First-principles data

## (010) In₃PAsSb surface (space group Cm, #8), t_film = 4.4 Å
optB86b-vdW results
remark: doubtful: it includes the strain energy of another functional's geometry
E_surf: 0.5 J m⁻²